1. thermal ALD of NiSi2 on Si-terminated NiSi2(111) from NiCp2, then Si3H8, doses: 10 Pa for 2 s then 100 Pa for 10 s, with 5 s purges: a mean-field microkinetic model on optB88-vdW//rev-vdW-DF2 (worse than guessing on published processes) (remark: this model missed its lab check; growth from the precursor alone may be false; the model has no sink for the precursor's carbon, so any that stays limits growth; self-limited growth, off the film's composition) net per-cycle Ni growth at 100 °C 8.9 atoms/nm², net per-cycle Si growth at 100 °C 9.0 atoms/nm²